DFT results

anatase polymorph of TiO₂ with 1 O-site vacancy and substitution of 2 Ti by Nd per 16 formula units, most stable configuration found, fully relaxed cell, P1 symmetry by r2SCAN+rVV10 (remark: not checked against measurements) → ⟨Nd–X⟩ bond length 2.315 angstrom, effective number of nearest neighbors around Nd 5.7, ⟨Ti–X⟩ bond length 1.927 angstrom, effective number of nearest neighbors around Ti 5.5
NdAlO₃ crystallizing in the ilmenite structure type, fully optimized at 0 GPa, R-3 space group by r2SCAN+rVV10 (remark: not checked against measurements; the ilmenite-type cell's phonons weren't tested) → ⟨Nd–X⟩ bond length 2.349 angstrom, effective number of nearest neighbors around Nd 5.4, ⟨Al–X⟩ bond length 1.944 angstrom, effective number of nearest neighbors around Al 5.9